First-principles data

the gas-phase reaction Fe(EtCp)2 → Fe(EtCp) + EtCp was studied in PBE0-D3(BJ), where its shortest Fe-C distance to the leaving ligand in the reactant equals 2.032 Å, its longest Fe–C distance to the leaving group in the reactant equals 2.052 Å, its total bond order to the leaving ligand (Wiberg-Mayer analysis) equals 1.64, its sum of Bader atomic charges over the leaving ligand in the reactant equals -0.39 e and its electronic bond dissociation energy without fragment relaxation equals 490 kJ/mol.
Within PBEsol, the band of the antisymmetric C-H stretch of CH2 bonded to C and N (the higher in wavenumber of 2 such; one mode per cell) at the reacting site after the step Hf(NEtMe)4 → Hf(NEtMe)3* + NEtMe* on Si(100)-p(2×2) (clean, buckled dimers) (lateral cell size 1.2 nm²) (remark: not checked against measurements; the product may have lower forms) is found to have an infrared intensity per cell for polarization perpendicular to the surface of 0.0 km/mol.
Within transition-state theory on PBE0-D3(BJ), the gas-phase reaction SnCl3(O2CH) → SnHCl3 + CO2 (remark: not checked against measurements) is found to have a log10 k∞ (s⁻¹) at 200 °C of -4.7, a log10 k∞ (s⁻¹) at 300 °C of -1.5 and a log10 k∞ (s⁻¹) at 400 °C of 0.7.
gaseous BH3(thf) (name: trihydrido(tetrahydrofuran)boron) was studied in ωB97M-V//ωB97X-D3(BJ), where its hydrogen 1s content of the orbital vacated by vertical electron removal equals 48 %, its boron 2p content of the orbital vacated by vertical electron removal equals 28 %, its oxygen 2p content of the orbital vacated by vertical electron removal equals 18 %, its contribution from outside the free atoms' occupied shells to the orbital emptied by vertical ionisation equals 5 % and its √⟨r²⟩ of the orbital emptied upon vertical ionization equals 1.6 Å.
Within r2SCAN+rVV10, (Ca, Zr)-codoped w-AlN with Ca on 8.33% and Zr on 8.33% of cation sites (no applied stress, one quasirandom Al$_{40}$Ca$_{4}$Zr$_{4}$N$_{48}$ supercell, single-domain homogeneous reversal by way of the h-BN-type structure) is found to have a mean anion displacement relative to the cations of 1.138 Å and an effective charge of an anion over its travel of -3.00 e.
Within CCSD(T)//PBE0-D3(BJ), the gas-phase reaction Sc(NEtMe)3 → ScH(NEtMe)2 + MeN=CHMe (remark: not checked against measurements) is found to have a ΔH$_{rxn}$ at 298 K of 189.5 kJ/mol.
Within RPBE//r2SCAN+rVV10, the etch step (*Ge)2GeCl2 + Cl2(g) → (*Ge)GeCl3 + *GeCl (Cl2 breaking the Ge-Ge back bond; once the site has reacted with 1 Cl2) on Si$_{0.5}$Ge$_{0.5}$(100)-(2×1) with one Cl per dimer atom (at a site where one Ge atom starts bonded to Cl at 2.14, Cl at 2.25, Ge at 2.43, Ge at 2.53 Å, 1.22 nm² cell) (remark: r2SCAN+rVV10 missed its lab check on barriers; a lower path may exist; includes the strain of a crowded layer; one random arrangement of the alloy) is found to have an activation energy from the adsorbed state of 1.00 eV, a ΔE$_{TS}$ (relative to the separated reactants) of 1.11 eV, an energy barrier for the back reaction of 2.39 eV and an overall activation energy, taken as the largest climb from any state to a later one of 1.11 eV.
Within HSE06-D3(BJ)//r2SCAN+rVV10, the reaction O-H* + RuO4 → O-RuO3(OH)* on amorphous Ta$_{2}$O$_{5}$ with 4.7×10¹⁴ OH/cm² (lateral cell area: 1.27 nm²) (remark: not checked against measurements; one patch of a glass that a learned potential made; the slab has a lower form) is found to have a reaction energy with the products still adsorbed, referenced to the separated reactants of 0.64 eV.
Within a collision-limit estimate on CCSD(T)//PBE0-D3(BJ), the gas-phase reaction SiMe3(OtBu) → SiMe2(OtBu) + Me (remark: not checked against measurements) is found to have a log10 of an upper bound on the high-pressure rate constant in s⁻¹ at 200 °C of -23.8, a log10 of an upper bound on the high-pressure rate constant in s⁻¹ at 300 °C of -16.4 and a log10 of an upper bound on the high-pressure rate constant in s⁻¹ at 400 °C of -11.2.
Within r2SCAN+rVV10, the reaction [C6H6N]* + Mo(PhEt)2 → [C6H6N]Mo(PhEt)* + PhEt (Mo(PhEt)2 = bis(ethylbenzene)molybdenum) at a full inhibitor layer of aniline (bound by aniline + OH* → C6H6N* + H2O; 4.5 per nm²) on amorphous Al$_{2}$O$_{3}$ with 7.2×10¹⁴ OH/cm² (lateral cell area: 1.11 nm²) (remark: not checked against measurements; from a constrained structure, not a true saddle; one patch of a glass that a learned potential made; the slab has a lower form) is found to have a saddle-point energy relative to the isolated reactants of 3.59 eV.
Within PBE0-D3(BJ)/SMD//B3LYP-D4 with no outer waters, the aqueous conversion of [Cu(C7H5O2)(H2O)2] (T-shaped, singlet, ligand bound by 1 carboxyl O) to [Cu(C7H5O2)(H2O)] (linear, singlet, ligand bound by 1 carboxyl O) (balanced by liquid water; ligand, in any protonation state: benzoate) (remark: not checked against measurements) is found to have a standard Gibbs free energy change at 25 °C of -3.6 kJ/mol.
Within TASK on r2SCAN geometries, InP (F-43m) with Si on 1.56% of the In sites (3.1×10²⁰ cm⁻³) (periodic array of neutral dopants, at the undoped r2SCAN+rVV10 lattice, no spin-orbit coupling) (remark: the same calculation in HSE06 missed its lab check) is found to have a theoretical energy gap change due to doping, between the band edges of host character of -0.070 eV.
hydrogen interstitial near the interface between monoclinic HfO$_{2}$(001) and amorphous SiO$_{2}$ (distance to interface 2: 2.3 Å, in m-HfO$_{2}$, CN = 1 with O for charge +1, CN = 2 with Hf for charge -1) was studied in r2SCAN (remark: one site in one model; one charge is only metastable; its depth differs with its charge; the same calculation in HSE06 missed its lab check), where its trap level E$_{t}$(+1/0) above E$_{V}$ of monoclinic HfO$_{2}$ equals 5.44 eV.
Within CCSD(T)//ωB97X-D3(BJ), the gas-phase electron-impact dissociative ionization SeCl(SH) + e⁻ → Cl⁺ + Se(SH) + 2e⁻ (remark: not checked against measurements) is found to have an E$_{th}$ (thermochemical, 0 K) of 15.25 eV.
Within B2GP-PLYP-D3(BJ)//ωB97X-D3(BJ), gaseous ZrCpBr (name: bromo(cyclopentadienyl)zirconium) (remark: not checked against measurements; a ground state's spin is unsure) is found to have an AEA of 0.77 eV and a vertical detachment energy of the anion of 0.81 eV.
Within r2SCAN on r2SCAN+rVV10 geometries, one Xe atom in Si$_{46}$N$_{32}$C$_{26}$H$_{28}$ model of a-SiCN:H at 21 at% H (bottleneck ring of one model cell (9 Si, 4 C, 5 N), center-to-nearest-atom distance 1.3 Å in the undisturbed glass, minimum contact distance 2.36 Å (Xe···H)) (remark: not checked against measurements; the glass is a bond-switching model) is found to have a bottleneck energy of the easiest permeation path through the glass, relative to the permeant in vacuum of 5.22 eV and an E$_{a}$ for diffusion (highest transition state on the easiest route through the glass vs. the most stable site) of 3.82 eV.